DFT results

Zn$_{5}$S$_{4}$Se(100) (space group No. 44), film 3.8 angstroms in thickness by r²SCAN → EA 3.01 eV
GaAlNP(11$\bar{2}$0) (space group No. 156), film 8.9 angstroms in thickness by PBE → EA 4.58 eV
MoSeTe (space group P63mc), sheet, 2 layers by rev-vdW-DF2 (remark: doubtful) → EA 3.66 eV
InGaPSb (space group R3m), (11-20) surface, 4.2 Å film by PBEsol → EA 3.74 eV